Computed values

[HSE06] w-aluminium nitride, point defect W_Al, charge -1, spin 2, about Cs symmetry, nucleus: N with 3 Al at 1.84 to 1.85 Å and 1 W at 2.03 Å, 2.03 Å from the atom with the most spin (remark: sensitive to the k-mesh): principal ¹⁴N hyperfine value (smallest in size) = 0.30 MHz, principal ¹⁴N hyperfine value (middle in size) = 2.12 MHz, principal ¹⁴N hyperfine value (largest in size) = -2.28 MHz, core-polarization part of the isotropic ¹⁴N hyperfine coupling = -0.97 MHz
[HSE06] c-boron nitride, Si_B–V_N center, charge 0, spin 1, about C3v symmetry, nucleus: N with 4 B at 1.56 to 1.58 Å, 3.39 Å from the atom with the most spin, mean of 3 alike: principal ¹⁴N hyperfine value (smallest in size) = -0.11 MHz, principal ¹⁴N hyperfine value (middle in size) = -1.19 MHz, principal ¹⁴N hyperfine value (largest in size) = -1.31 MHz, core-polarization part of the isotropic ¹⁴N hyperfine coupling = -0.05 MHz
[HSE06] wurtzite GaN (P63mc), Mg on Ga's site next to P on N's site, charge 0, spin 1/2, about C3v symmetry, nucleus: N with 3 Ga at 1.91 to 1.93 Å and 1 Mg at 1.99 Å, 3.28 Å from the atom with the most spin, mean of 3 alike: principal ¹⁴N hyperfine value (smallest in size) = 2.74 MHz, principal ¹⁴N hyperfine value (middle in size) = 2.76 MHz, principal ¹⁴N hyperfine value (largest in size) = 12.6 MHz, core-polarization part of the isotropic ¹⁴N hyperfine coupling = -3.24 MHz
[HSE06] beta-trisilicon tetranitride, point defect Cd_Si, charge -1, spin 1/2, about Cs symmetry, nucleus: N with 2 Si at 1.73 Å and 1 Cd at 2.14 Å, with the most spin: principal ¹⁴N hyperfine value (smallest in size) = -9.57 MHz, principal ¹⁴N hyperfine value (middle in size) = -10.4 MHz, principal ¹⁴N hyperfine value (largest in size) = 98.9 MHz, core-polarization part of the isotropic ¹⁴N hyperfine coupling = -36.1 MHz